Q: What does DFT (LDA) give for Ge5Si3 in P3m1?
A: The calculated smallest direct gap is 0.294 eV.

Q: What does B3LYP give for zinc-blende AlP in F-43m (+0.8% uniaxial strain along [110])?
A: The calculated smallest direct gap is 4.612 eV.
In experiments on unstrained AlP (F-43m), the smallest direct gap is 3.6 eV (298 K).

Q: What does HSE06@PBE give for PbSiO₃ in Pm3̄m (biaxial ε∥ = +1.6%, (111) plane)?
A: The calculated smallest direct gap is 4.310 eV.

Q: What does HSE06@PBE give for In₈Se₅S₃ in P3m1?
A: The calculated smallest direct gap is 1.188 eV.

Task: estimate the HSE06@PBE result for Sn₃S₅Se in P3m1 (uniaxial strain ∥ [0001]: +1.5%).
Answer: calculated smallest direct gap 1.944 eV

Task: estimate the WC result for GaAlN₂ in R3m.
Answer: calculated smallest direct gap 2.608 eV

Task: estimate the hybrid DFT (HSE06) result for TiSSe in P3̄m1 (keeping the HfSSe lattice).
Answer: calculated smallest direct gap 0.386 eV

Q: What does DFT-PBE give for InOF in Fddd?
A: The calculated smallest direct gap is 1.569 eV.

Task: estimate the DFT-PBEsol result for LuCuS₂ in P3m1.
Answer: calculated smallest direct gap 1.817 eV

Q: What does HSEsol give for KCaBi in P4/nmm?
A: The calculated smallest direct gap is 1.617 eV.

Task: estimate the DFT-PBE result for Pb₂ScTaS₆ in C2/m.
Answer: calculated smallest direct gap 0.735 eV

Task: estimate the DFT (r2SCAN) result for LaTaO₄ in P2/c ([001] axis strained by +1%, remaining dimensions unchanged).
Answer: calculated smallest direct gap 4.674 eV